{"formula": "VRhPdAu", "sg": "P4mm", "xc": "r2SCAN meta-GGA", "number of electrons in occupied 5d states per Au atom": 9.7, "mean energy of the filled gold 5d states measured from the Fermi level [eV]": -4.33}
{"formula": "Au2 La1 Ni3", "sg": "P6/mmm", "xc": "r2SCAN meta-GGA", "unscreened intraband plasma energy [eV]": 3.45, "lowest principal unscreened plasma frequency [eV]": 2.93, "first (lowest) plasmon energy [eV]": 10.50, "localised surface plasmon Q factor (−ε1/ε2) for 633 nm light": 0.13, "solar absorptivity of the opaque material [%]": 40, "visible light transmittance of a 10 nm film [%]": 25}
{"formula": "Cd1 S2 Zn1", "sg": "I-42d", "xc": "r²SCAN shifted to the HSE06 gap", "long-wavelength index of refraction": 2.29, "clamped-ion dielectric permittivity ε(∞)": 5.27, "589 nm refractive index": 2.42, "long-wavelength birefringence": 0.018, "birefringence value (Δn) at λ = 589 nm": 0.020, "energy at which direct absorption first reaches 1 per micrometre [eV]": 2.63}
{"formula": "Ca1 F6 V1", "sg": "C2/m", "xc": "r²SCAN+U", "average spin moment ms per V site including the moments it induces [μ_B]": 1}